Simulation summary

- (110) zinc-blende cadmium sulfide surface (space group #216), 4.2 Å thin film: GGA-PBE theoretical min. direct gap 2.074 eV; vs experiment: bulk CdS (cubic, F-43m): band gap = 2.48 eV
- Ge3Si3N8 (space group #146), neutral Si vacancy defect, 28 atoms/cell: vdW-DF-cx net spin magnetic moment per cell 4 Bohr magnetons, highest spin moment of any atom 0.613 Bohr magnetons
- Ge2Sb2Te5 (GST) (space group #8), (010) face, 12.2 Å thin film: LDA ionization energy 4.86 eV
- Ni3Pd, (111)-oriented slab, about 8 Å thick, with gold in place of the outermost nickel: r²SCAN (remark: doubtful) net magnetic moment μ 0.33 μB/atom